DFT results

formula & symmetry & system & method & remark & result \\
\hline
gaseous ZrCl3(NiPr2) & - & - & PBE0-D3(BJ) & - & dipole moment 4.34 D; HOMO level -7.25 eV; computed HOMO–LUMO gap 5.40 eV; ZPE 520.9 kJ/mol; molar entropy under standard conditions of pressure, 298 K 535 J/(mol K); harmonic frequency of the mode with the highest IR intensity 402 1/cm \\
F⁻ + MnF⁺ ion-pair channel of gas-phase MnF2 under electron impact & - & - & ωB97M-V//ωB97X-D3(BJ) & not checked against measurements & thermodynamic threshold energy at 0 K 10.17 eV \\
single Cl-for-O substitution in amorphous-phase Ga2O3 & - & at an O site with original Ga–O bond lengths of 1.79, 1.86 and 1.98 Å & HSE06 & a learned potential made the glass; not checked against measurements; one site in one model; the ion has left its site, so it's more like an interstitial near a neutral vacancy; includes a lasting rearrangement of the glass & (+1/-1) thermodynamic transition level below the conduction band edge 0.36 eV \\
reaction Co(tmeda)(C2H4)Cl* → Co(tmeda)Cl* + C2H4* on Al/Co-terminated CoAl(110) & - & tmeda: tetramethylethylenediamine & r2SCAN+rVV10//rev-vdW-DF2 & the same calculation in rev-vdW-DF2 missed its lab check; the energy of spin polarization is rev-vdW-DF2's; a pose with a barely broken bond is lower; may be too high, as its change with spin is borrowed; the slab's lower magnetic state isn't used & Ea from the adsorbed reactant 0.55 eV \\
Ru(0001) with one hcp-bound O atom per four top-layer Ru atoms (2×2 periodicity) & - & surface Ru atom (bonded to O and 9 Ru, and to P of the adsorbate; 1.0 Å below the adsorbate-free surface's top heavy atom; one of 2 alike) beside reacted PH3 (split into PH2 (on Ru) and H (on Ru)), adsorbate coverage of 0.99 per nm² & RPBE ΔSCF on r2SCAN+rVV10 geometries & its lab check passed, but had no case like this; other products may be lower & Ru 3d5/2 XPS peak position on a Fermi-referenced binding-energy scale calibrated with one measured line 280.04 eV; Ru 3d5/2 CLS relative to the substrate component 0.05 eV \\
gaseous AlH2(nPr) & - & name: dihydrido(propyl)aluminium & ωB97M-V//ωB97X-D3(BJ) & - & proportion of C 2p character in the vertically ionised molecular orbital 56 %; proportion of H 1s character in the vertically ionised molecular orbital 27 %; proportion of Al 3p character in the vertically ionised molecular orbital 13 %; RMS radius of the orbital vacated by vertical ionization 1.8 Å \\
NF3 adsorbed on Si(111), with one H on each top Si atom & - & coverage 0.87 per nm², reacted: split into NF2 (on Si) and F (on Si), 1 F-N bond opened & RPBE-D3//r2SCAN+rVV10 & not checked against measurements; other products may be lower & reactive adsorption energy relative to the gas-phase molecule (negative = exothermic) -1.91 eV \\
Si(OSiH3)(OH)2–CH3 + OH⁻(aq) (Si–C cleavage, low-k SiCOH cluster model) & - & 3 added explicit waters, c(etchant) = 1 mol/L, along the associative path & DLPNO-CCSD(T)/CBS//B3LYP-D4 plus ωB97M-V/SMD solvation & this method missed its lab check & Gibbs free energy of association of the separated reactants into the reactant complex at 25 °C -5.3 kJ/mol; ΔG at 25 °C from the separated reactants to the first transition state (Si–O bond formation with hydrogen transfer) 56.6 kJ/mol; Gibbs energy of the addition intermediate at 25 °C measured from the isolated reactants 27.5 kJ/mol; Gibbs free energy of TS2 (Si–C bond cleavage with H transfer) relative to the separated reactants at 25 °C 123.6 kJ/mol; Gibbs free energy of the product complex relative to the separated reactants at 25 °C -102.3 kJ/mol \\
bare Cu2O(111) & - & ordered monolayer of the alcohol C12H26O (R-OH → RO* + H*, R = dodecyl, H* on a surface anion), 3.23 molecules per nm², 1 per cell & BEEF-vdW on rev-vdW-DF2 geometries & this kind of calculation missed its lab check; such changes were mostly too negative; a non-stoichiometric surface may be more stable; protons moved, so the layer isn't quite the equation's product; includes a rearrangement of the surface & coating-induced work function change Δφ from the vacuum level shift under flat-band conditions -1.89 eV \\
antiparallel bilayer of HfSe2 on ZrSe2 in AbC CbA stacking & - & stacking listed bottom to top, anions in uppercase, layers strained to a common in-plane lattice constant & HSE06-D3(BJ) on r2SCAN+rVV10 geometries & not checked against measurements & out-of-plane potential difference (top minus bottom, in vacuum) 30.8 mV \\
SiClF3 adsorbed on Si-terminated tetragonal MoSi2(112) & - & - & detailed balance with unit sticking on optB88-vdW//rev-vdW-DF2 & the same calculation in rev-vdW-DF2 missed its lab check on binding energies & log10(k_des/s⁻¹) at 200 °C 12.4; log10(k_des/s⁻¹) at 300 °C 12.8; log10(k_des/s⁻¹) at 400 °C 13.1 \\
SiHOH* → SiOH* + H* on W(110) & - & - & rev-vdW-DF2 & not checked against measurements & energy change of the surface reaction, each species adsorbed on its own -0.41 eV \\
one Na atom on suspended single-layer 1H-WS2 with one O substituting for S on the upper side & - & - & RPBE on r2SCAN+rVV10 geometries & not checked against measurements & top-to-bottom penetration barrier (Eb) from the as-landed adsorbed state 8.53 eV; Eb(bottom→top) through the sheet, referenced to the landing site 8.22 eV \\
RuTi intermetallic & Pm-3m & W diffusion by exchange with a vacancy, substitutional on the Ti site, paired with a Ti vacancy, chemical potentials limited by the elemental phases or spontaneous vacancy formation, competing compounds neglected & PBEsol on r2SCAN geometries & the same calculation in r2SCAN missed its lab check; diffusion in real samples may be far faster & diffusion activation energy at the equilibrium vacancy concentration under Ru-rich conditions 5.70 eV; diffusion activation energy at the equilibrium vacancy concentration under Ti-rich conditions 7.21 eV \\
wurtzite Al0.75Sc0.25N with Ga on 8.33% of the cation sites & - & (0001) film at +1% biaxial strain, one quasi-random Al32Sc12Ga4N48 cell, single domain & PBEsol & the same calculation in r2SCAN+rVV10 missed its lab check & effective d33 of a film clamped by its substrate, along the film normal 12.31 pm/V \\
Lu vacancy on Al/Lu-terminated C15 Al2Lu(110) & - & non-reconstructed surface, lowest-γ termination & r2SCAN & this method missed its lab check on pure metals' adatoms; a lower electronic state may exist; this ideal face wouldn't be stable in equilibrium & diffusion barrier Em along [-110] 0.98 eV; Q∥ (E_f + Em) for diffusion parallel to [-110], stoichiometric crystal at 300 °C 1.39 eV \\